Calculated properties

r2SCAN predicts that an O atom (bonded to 3 Ga; 3.14 Å from the defect) at interstitial H (charge -1; as a hydroxyl; nearest metals In at 2.6 Å, Ga at 2.8 Å, In at 2.9 Å, Ga at 3.0 Å and In at 3.1 Å) in amorphous In-Ga-Zn oxide (In:Ga:Zn = 2:3:1) (remark: such values missed their lab check; a learned potential made the glass; metals trap two of the electrons, and in HSE06 such forms are almost never as stable as charge +1; includes a lasting rearrangement of the glass) has a quadrupole coupling C_Q of ¹⁷O of 4.56 MHz and a field-gradient asymmetry η of 0.51.
r2SCAN predicts that an O atom (bonded to 3 In and 1 Zn; 2.82 Å from the defect) at an O vacancy (charge 0; the missing O was bonded to 2 In and 2 Zn; nearest metals In at 1.6 Å, In at 1.8 Å, Zn at 2.3 Å, Zn at 2.5 Å and Zn at 3.2 Å) in amorphous In-Ga-Zn oxide (In:Ga:Zn = 3:1:1) (remark: not checked against measurements; a learned potential made the glass; includes a lasting rearrangement of the glass; with the core hole its sign may differ) has an initial-state O 1s binding-energy shift (relative to its element's mean in the defect-free film) of 0.41 eV and an initial-state O 1s binding-energy shift (relative to the same atom without the defect) of 0.27 eV.
r2SCAN predicts that an In atom (bonded to 6 O; 3.89 Å from the defect) at interstitial H (charge -1; as a hydroxyl; nearest metals Ga at 2.7 Å, Zn at 2.7 Å, In at 2.8 Å, In at 3.0 Å and In at 3.2 Å) in amorphous phase of In-Ga-Zn-O with 10:1:1 cation stoichiometry (remark: such values missed their lab check, which had only other elements; a learned potential made the glass; it may ionize in a larger cell; metals trap two of the electrons, and in HSE06 such forms are almost never as stable as charge +1; includes a lasting rearrangement of the glass) has a quadrupole coupling C_Q of ¹¹⁵In of -247 MHz and a field-gradient asymmetry η of 0.48.
DD-r2SCAN gives a substitutional antimony impurity at the lanthanum site in A-lanthanum(III) oxide (total spin moment of 0 μB in the +2 charge state and 1 μB in the +1 charge state, with a metastable structure in the +1 charge state) (remark: one charge is never the lowest (negative U); the host also self-traps holes; such values missed their lab check) a vertical emission energy if radiative (hole capture at charge +1) of 1.20 eV and a vertical photoionization energy (hole release from charge +2) of 5.58 eV.
r2SCAN+rVV10 predicts that a shorted capacitor of polar (Pca21) Hf0.5Zr0.5O2 (001) between Ti-ended TiN(111) electrodes (8 cation planes thick, ordered alloy, rock-salt TiN strained to fit the film, abrupt single-domain model, polarization counted from cubic fluorite, with Pt in place of the metal of the electrode's first plane at its top interface, polarized away from the top interface) (remark: not checked against measurements; an electrode reconstructed; the film became distorted at an interface) has an out-of-plane electric field in the film (negative if it opposes the polarization) of -11.7 MV/cm.
rev-vdW-DF2 predicts that the reaction Si2H6* + F* -> SiH3SiH2* + HF* on silicon-terminated Mo3Si(110) precovered with 14.8 F/nm² (lateral cell area: 1.35 nm²) (remark: the layer has a lower arrangement that the search missed; the barrier may be too high, as the path starts above the reactants' lowest state; the surface itself rearranges; the layer rearranges into a higher form than its reference, and a lower one may exist; may include a further rebuilding of the surface) has a Si-H distance in the transition state (breaking bond) of 2.22 Å, a H-F distance in the transition state (forming bond) of 1.11 Å, a magnitude of the transition state's imaginary frequency (rigid slab) of 622 cm-1, a net Bader charge on the adsorbate in the transition state of -0.28 e and a zero-point correction to the forward barrier of -0.06 eV.
LAK with a full core hole on r2SCAN geometries predicts that an O atom (neighbours Ga at 1.88 Å (which has 5 O), Ga at 1.91 Å (5 O), Ga at 1.95 Å (5 O)) in amorphous In-Ga mixed oxide with a molar In-to-Ga ratio of 1:5 (non-defective cell, melt-quench realization 8, spectrum broadened by 1 eV, photon energies calibrated using the experimental ZnO peak) (remark: such values missed their lab check; a learned potential made the glass) has an onset of the O K-edge absorption (where the cross-section reaches 0.25 Mb) of 532.35 eV, a centroid of the O K-edge absorption (over 528 to 548 eV) of 539.19 eV, a peak energy of the O K-edge absorption (1st of 3 peaks) of 534.5 eV, a peak energy of the O K-edge absorption (2nd of 3 peaks) of 539.0 eV and a peak energy of the O K-edge absorption (3rd of 3 peaks) of 542.9 eV.
r2SCAN gives an In atom (bonded to 5 O; 2.85 Å from the defect) at two interstitial H from a split H2 (charge 0; as one H on metal and a hydroxyl; the metals nearest to either H are In at 1.8 Å, Zn at 2.3 Å, Zn at 2.4 Å, In at 2.8 Å and In at 2.8 Å) in amorphous In-Zn mixed oxide with a molar In-to-Zn ratio of 5:1 (remark: not checked against measurements; a learned potential made the glass; with the core hole its sign may differ) an initial-state In 1s binding-energy shift (relative to its element's mean in the defect-free film) of 0.35 eV and an initial-state In 1s binding-energy shift (relative to the same atom without the defect) of 0.33 eV.
rev-vdW-DF2 gives the reaction Ru(cymene)(chd)* → Ru(chd)* + cymene* on Ru(10-15) precovered with 0.6 cymene per nm² (1.69 nm² cell, chd: 1,3-cyclohexadiene, cymene: p-cymene) (remark: the barrier may be far too high, as the path may not begin at the reactant's lowest pose; the search may have missed a lower arrangement of the layer) a Ru-C distance in the transition state (breaking bond) of 3.01 Å, a magnitude of the transition state's imaginary frequency (rigid slab) of 44 cm-1, a net Bader charge on the adsorbate in the transition state of -1.01 e and a zero-point correction to the forward barrier of -0.05 eV.
DD-PBE0 on HSE06 geometries predicts that the aluminum-fluorine pair (Al_Ge–F_O) in α-quartz germanium oxide (space group P3_121, #152) (charge +1, spin 1/2, about C1 symmetry, nucleus: Ge with 4 O at 1.72 to 1.84 Å, 1.84 Å from the atom with the most spin) (remark: HSE06, which gave the structure, may spread the hole too far; the isotropic part lacks core polarization) has an isotropic ⁷³Ge hyperfine coupling a of 12.0 MHz and an axial ⁷³Ge hyperfine coupling b (A∥ = a + 2b) of 0.42 MHz.
DD-r2SCAN predicts that the nitrogen-lithium pair (N_O–Li_i) in α-quartz silicon dioxide (space group P3_221, #154) (total spin moment of 1 μB in the -1 charge state and 0 μB in the -2 charge state, with a metastable structure in the -1 charge state) (remark: one charge is never the lowest (negative U); the pair isn't bound at some charges; such values missed their lab check) has a relaxation energy (charge -1, from the geometry of charge -2) of 2.34 eV and a relaxation energy (charge -2, from the geometry of charge -1) of 2.75 eV.
rev-vdW-DF2 on r2SCAN+rVV10 geometries predicts that the reaction Si-N + HBr → Si-Br + H-N of one molecule with one Si-N bond in silicon-rich hydrogenated amorphous silicon nitride (SiN:H) with 13% H (modelled as Si52N56H16) (at one 1.75 Å bond picked as typical, with the attacked Si bonded to 1 H and 3 N, and the leaving N to 3 Si at angles of 108° and 133° to the bond) (remark: not checked against measurements; the glass is a bond-switching model) has an energy of the molecule beside the bond before it reacts (relative to the free gas and the empty glass) of 1.64 eV.
r2SCAN on r2SCAN+rVV10 geometries gives an F atom (bonded to C, and to Mg of the surface; F-C 1.52 Å, F-surface Mg 2.08 Å) of intact adsorbed hexafluorobutadiene on clean MgO(100) (at a coverage of 0.71/nm²) (remark: at best metastable, as a reacted form is lower) a Bader charge of F (ground state) of -0.67 e, a Bader charge of F (with the core hole, counting its charge) of 0.01 e and an adsorbate's gain of Bader electrons with the core hole (which overstates the charge transfer) of 0.14.
r2SCAN+rVV10 gives the ligand transfer F* + Ga(CH3)3 → CH3* + GaF(CH3)2, which hands CH3 to a top Al atom (originally bonded to 6 F) on α-AlF3(01-12) at its sixfold-coordinated site (A = 1.92 nm² per surface cell) (remark: the saddle may be that of another motion) a Bader charge of the reacting Al atom at the transition state of 2.66 e, a Bader charge of the reacting F atom at the transition state of -0.88 e, a Bader charge of the reacting Ga atom at the transition state of 1.34 e and a Bader charge of the reacting C atom at the transition state of -0.42 e.
optB88-vdW//rev-vdW-DF2 predicts that the surface reaction SiH2Cl2* → SiH2Cl* + Cl* over PtSi(011), Si-terminated, axes b < a < c, with a preadsorbed Si density of 15.8 per nm² (lateral cell area: 1.58 nm²) (remark: the same calculation in rev-vdW-DF2 missed its lab check on clean surfaces' barriers; the surface itself rearranges; the layer rearranges into a lower form than its reference; the search may have missed a lower arrangement of the layer) has a reverse activation barrier from the separately adsorbed products of 1.99 eV.
r2SCAN gives an O atom (bonded to 2 In and 1 Ga; 3.15 Å from the defect) at interstitial H (charge -1; as a hydroxyl; nearest metals Ga at 2.4 Å, Zn at 2.4 Å, In at 2.7 Å, Ga at 3.0 Å and Ga at 3.0 Å) in amorphous phase of In-Ga-Zn-O with 1:3:2 cation stoichiometry (remark: such values missed their lab check; a learned potential made the glass; metals trap two of the electrons, and in HSE06 such forms are almost never as stable as charge +1) a quadrupole coupling C_Q of ¹⁷O of 4.97 MHz and a field-gradient asymmetry η of 0.35.
r2SCAN+rVV10 predicts that GaN(0001), with NH2 on three in four of the top Ga atoms and NH3 on the rest, after replacing 8.6 NH2 per nm² by Br (1.05 nm² cell) (remark: a rebuilt layer, which a real surface needn't reach; the polar slab has an unscreened field) has a mean Bader charge (added Br bonded to 1 Ga) of -0.54 e and a mean Br-Ga bond length (added Br bonded to 1 Ga) of 2.329 Å.
LDA gives h-BN-like ZnO with 2.08% Zr and 2.08% compensating vacancies on the cation sublattice, constrained to be planar (no applied stress, one SQS realization with cell contents Zn46ZrO48) (remark: not checked against measurements) a lattice constant a of 3.377 Å and a lattice constant c of 4.428 Å.
LAK on r2SCAN geometries gives a Zn atom (bonded to 4 O at 1.98 to 2.04 Å) (the lower in coupling of 2 such) in amorphous Ga-Zn mixed oxide with a molar Ga-to-Zn ratio of 1:5 (no defects, quench #6) (remark: such values missed their lab check; a learned potential made the glass) a quadrupole coupling C_Q of ⁶⁷Zn of 22.4 MHz.
RPBE//r2SCAN+rVV10 predicts that the reaction Si-H* + VO(OiPr)3 → Si-VO(OiPr)2* + iPrOH (ligand exchange on a hydrogen-ended surface) on silicon (100)-(2×1) surface, dimer dangling bonds each saturated by one H (lateral cell area of 1.18 nm²) (remark: not checked against measurements) has an adsorption energy before reaction (negative if bound) of 0.41 eV, a reaction energy (from the separated reactants to the separated products) of 1.05 eV, a reaction energy (from the separated reactants to the separated products, at the best site found) of 0.90 eV, a reaction energy (from the separated reactants to the adsorbed products, before desorption) of 2.04 eV and a desorption energy of the gaseous product of -1.00 eV.
TASK on r2SCAN geometries gives ZnSe (F-43m) with Cl on 3.12% of the Se sites (6.9×10²⁰ cm⁻³) (periodic array of neutral dopants, at the undoped r2SCAN lattice, no spin-orbit coupling) (remark: the same calculation in HSE06 missed its lab check; the sampled k-points may miss some valleys) a rise of the absorption edge (undoped host with as many electrons in jellium) of 1.122 eV, an optical effective mass (undoped host with as many electrons in jellium) of 0.409 m_e and a unscreened plasma energy (undoped host with as many electrons in jellium) of 1.52 eV.
r2SCAN gives In2O3 (Ia-3) with Se on 3.12% of the In sites (9.5×10²⁰ cm⁻³) (periodic array of neutral dopants, site beside 6 O, at the undoped r2SCAN lattice, site symmetry 1, no spin-orbit coupling) (remark: not checked against measurements; another form is close in energy, and other methods may prefer it) a calculated mean energy of the lowest impurity band in the gap (above the valence band edge) of 0.07 eV, a calculated bottom of the lowest impurity band in the gap (above the valence band edge) of 0.05 eV, a calculated top of the lowest impurity band in the gap (above the valence band edge) of 0.090 eV, a filling of the lowest impurity band in the gap of 100 %, a share on Se of the lowest impurity band in the gap of 0.0 % and a share on Se's neighbors of the lowest impurity band in the gap of 21 %.
HSE06 on r2SCAN+rVV10 geometries gives tetragonal (P42/nmc) Hf0.25Zr0.75O2:Ba with Ba at a cation-site fraction of 6.25% and compensating V_O at an O-site fraction of 3.12% (no applied stress, one SQS realization with cell contents Zr23Hf7Ba2O62) (remark: not checked against measurements; the tetragonal cell is distorted, and is tetragonal only on average) a calculated band gap (counting any defect levels) of 5.6 eV.
HSE06 gives the beryllium-hydrogen pair (Be_B–H_i) in c-boron nitride (charge -1, spin 1/2, about C3v symmetry, nucleus: Be with 1 H at 1.49 Å and 4 N at 1.64 to 1.68 Å, part of the defect, 1.49 Å from the atom with the most spin) (remark: this charge is never the stable one) a principal ⁹Be hyperfine value (smallest in size) of -0.40 MHz, a principal ⁹Be hyperfine value (middle in size) of 4.01 MHz and a principal ⁹Be hyperfine value (largest in size) of 4.01 MHz.